Task: estimate the transition-state theory on HSE06-D3(BJ)//r2SCAN+rVV10 result for the reaction O-H* + Ti(NMe2)4 → O-Ti(NMe2)3* + HNMe2 (Ti(NMe2)4 = tetrakis(dimethylamido)titanium) at a full inhibitor layer of bis(dimethylamino)dimethylsilane (bound by SiMe2(NMe2)2 + H* → SiC4H12N* + C2H7N; 2.1 per nm²) on a-SiO2 slab with 4.1 surface OH per nm² (1.45 nm² cell, gas at 10 Pa) (remark: not checked against measurements; an unconfirmed saddle; one patch of a glass that a learned potential made; the slab has a lower form; with estimated vibrations).
Answer: base-10 logarithm of the per-site net rate in s⁻¹ at 150 °C, assuming no competing reactions -3.7, base-10 logarithm of the per-site net rate in s⁻¹ at 250 °C, assuming no competing reactions -3.7 and base-10 logarithm of the per-site net rate in s⁻¹ at 350 °C, assuming no competing reactions -3.7

Q: What does r2SCAN + T-matrix and Boltzmann transport give for substitutional Si on the B site (Si_B) in cubic boron phosphide (charge +1, no free-carrier scattering) (remark: this method missed its lab check on dopants that give free carriers)?
A: The defect concentration giving ΔκL/κL,0 = −10% at room temperature is 1e+19 cm⁻³ and the defect concentration giving ΔκL/κL,0 = −50% at room temperature is 2.1e+20 cm⁻³.

Task: estimate the r2SCAN ΔSCF on r2SCAN+rVV10 geometries result for a C atom (bonded to H, O and C, and to 2 Ru of the surface) of intact adsorbed MeCHO on clean Ru(0001) (coverage 0.99 per nm²) (remark: at best metastable, as a reacted form is lower).
Answer: C 1s BE (vs. EF, one-point calibration to experiment) 285.60 eV

Q: What does RPBE on r2SCAN geometries give for the recoil ejection of Si from the surface of clean Si0.5Ge0.5(100)-p(2×2) surface with buckled dimers (kick along the outward normal to the Si atom, which has 3 Si-Ge bonds to the surface and lies 0.88 Å below the highest atom, 1.22 nm² cell at 0 K) (remark: not checked against measurements)?
A: The frozen-geometry removal energy E_rem of neutral Si is 5.18 eV.

Q: What does ωB97M-V//r2SCAN+rVV10 give for the reaction SiHCl3(g) + H* → SiHCl2* + HCl(g) (exchange with a surface group; the two bonds swap partners) at a surface Si atom that is rebonded to a step on H-covered Si(001)-2×1 with rebonded SB steps (4.73 nm² cell) (remark: not checked against measurements)?
A: The Ea (relative to the adsorbed state) is 2.12 eV, the TS energy vs. separated reactants is 1.67 eV, the reverse barrier from the adsorbed products is 1.43 eV and the maximum uphill energy along the full pathway through desorption, from any state to any later one is 2.12 eV.

Task: estimate the a collision-limit estimate on PBE0-D3(BJ) result for the gas-phase reaction Si(OiPr)4 → Si(OiPr)3 + OiPr (remark: not checked against measurements).
Answer: upper-limit estimate of log10(k∞ / s⁻¹) at T = 200 °C -34.2, upper-limit estimate of log10(k∞ / s⁻¹) at T = 300 °C -24.5 and upper-limit estimate of log10(k∞ / s⁻¹) at T = 400 °C -17.6

Task: estimate the r2SCAN with half a core hole result for an O atom (neighbours Zn at 1.85 Å (which has 3 O), Ga at 1.92 Å (4 O), Zn at 2.14 Å (4 O), In at 2.41 Å (6 O); 1.92 Å from the defect) at an O vacancy (charge +2; the missing O was bonded to 1 Ga and 2 Zn; nearest metals Zn at 2.0 Å, Zn at 2.0 Å, Ga at 2.6 Å, Ga at 2.9 Å and In at 3.7 Å) in amorphous InGaZnO4 (1 eV broadening, energy scale calibrated to ZnO's measured peak) (remark: such values missed their lab check; a learned potential made the glass; includes a lasting rearrangement of the glass).
Answer: O K-edge absorption threshold (taken at a cross-section of 0.25 Mb) 531.92 eV, spectral centroid Ec of the oxygen K-edge absorption in the range 528 to 548 eV 539.06 eV, oxygen K-edge absorption peak energy (1st of 3 peaks) 533.5 eV, O K-edge absorption peak energy (2nd of 3 peaks) 538.5 eV and oxygen K-edge NEXAFS peak position (3rd peak out of 3) 543.2 eV

Q: What does harmonic transition-state theory on rev-vdW-DF2 give for CH2C(CH)N* → CH2CCH* + N* on the Al-terminated θ-CuAl2(001) surface (remark: this method missed its lab check on barriers; the surface itself rearranges)?
A: The decadic logarithm of the forward rate coefficient in s⁻¹ at 200 °C is -0.3, the decadic logarithm of the forward rate coefficient in s⁻¹ at 300 °C is 2.2 and the decadic logarithm of the forward rate coefficient in s⁻¹ at 400 °C is 3.9.

Task: estimate the ωB97M-V//PBE0-D3(BJ) result for the gas-phase reaction ZnCl(OEt) → ZnHCl + MeCHO (remark: not checked against measurements).
Answer: ΔrH(298 K) 75.1 kJ/mol, Gibbs free energy of reaction at 298 K and 1 bar 32 kJ/mol, Gibbs free energy of reaction at 500 K and 1 bar 1 kJ/mol and Gibbs free energy of reaction at 700 K and 1 bar -30 kJ/mol

Q: What does B2GP-PLYP-D3(BJ)//ωB97X-D3(BJ) give for the gas-phase dissociative electron attachment e⁻ + AsCl2(NEt2) → AsCl(NEt2)⁻ + Cl (remark: not checked against measurements)?
A: The thermodynamic threshold (T = 0 K) is 1.91 eV.

Q: What does ωB97M-V//ωB97X-D3(BJ) give for the reactant complex of the gas-phase abstraction Ru(CH2CHCHCH2)(PhEt) + CH3 → Ru(cyclo[C(CH2CH2)CHCHCHCHCH])(CH2CHCHCH2) + CH4 (doublet; PhEt: ethylbenzene) (remark: not checked against measurements)?
A: The enthalpy at 298 K with respect to the infinitely separated reactants is -3.5 kJ/mol.

Task: estimate the ωB97M-V without VV10//ωB97X-D3(BJ) result for gaseous In(NH2)2 (name: diamidoindium).
Answer: magnitude of the dipole moment 0.90 D

Task: estimate the r2SCAN+rVV10 result for one H2O molecule in amorphous phase of HfSiO4 (at one cell's bottleneck, in a ring of 7 Si and 7 O atoms, centred 2.25 Å from the nearest atom of the undisturbed glass, closest contact H to O 2.01 Å, at the transition state) (remark: a learned potential made the glass; for the intact gas, which may also react with the glass; one of the path's saddles is unconfirmed, so the barrier may be too low; a lower path may be missing).
Answer: harmonic wavenumber ν̃ of the highest-frequency guest mode in a rigid glass matrix 3790 cm^-1, ω_harm of the guest (2nd highest mode, fixed host) 3680 cm^-1, 3rd highest harmonic frequency of the guest (host atoms fixed) 1590 cm^-1, 4th highest harmonic frequency of the guest (host atoms fixed) 650 cm^-1, 5th highest harmonic frequency of the guest (host atoms fixed) 500 cm^-1 and 6th highest harmonic frequency of the guest (host atoms fixed) 330 cm^-1

Q: What does r2SCAN with HSE06 band edges give for P at an interstitial site (P_i) in 4H-silicon carbide in P63mc (remark: a lower state may be missing; a further charge may be stable)?
A: The q_max (stable charge states) is 3 e and the lowest thermodynamically stable charge state is -1 e.

Q: What does rev-vdW-DF2 give for an ordered monolayer of the alcohol C12H26O (R-OH → RO* + H*, R = dodecyl, H* on a surface anion) on bare anatase TiO2(101) slab (5.17 molecules per nm², 2 per cell) (remark: this kind of calculation missed its lab check; such changes were mostly too negative; protons moved, so the layer isn't quite the equation's product)?
A: The Φ_coated − Φ_uncoated (step in E_vac at zero band bending) is -1.82 eV.

Q: What does scalar-relativistic LDA give for an isolated pair of neutral Mg and Cd atoms (lowest electronic state found, relative to the separate atoms) (remark: not checked against measurements)?
A: The interaction energy at a separation of 3 Å is -0.201 eV.